Calculated properties

gallium nitride (0001)A [P6₃mc]/yttrium oxyfluoride (0001) [R3̄m] interface / r2SCAN+rVV10 with HSE06 band edges / valence offset (film less substrate): 0.413 eV / conduction offset (film less substrate): -3.05 eV